{"formula": "amorphous oxide of In and Ga in the atomic ratio 1:2", "case": "O atom (neighbours Ga at 1.84 Å (which has 3 O), Ga at 1.88 Å (4 O), Ga at 2.01 Å (5 O); 3.0 Å from the defect) at an O vacancy (charge +1; the missing O was bonded to 3 Ga; nearest metals Ga at 2.0 Å, Ga at 2.1 Å, Ga at 2.4 Å, Ga at 2.8 Å and Ga at 3.3 Å)", "xc": "LAK on r²SCAN geometries", "remark": "not checked against measurements; a learned potential made the glass; this form is never the stable one in HSE06", "isotropic component of the ¹⁷O hyperfine tensor [MHz]": -43.4, "smallest-magnitude principal component of the oxygen-17 hyperfine interaction [MHz]": -35.0, "principal ¹⁷O HFCC (middle in magnitude) [MHz]": -35.5, "¹⁷O HFC tensor principal value of greatest magnitude [MHz]": -59.6}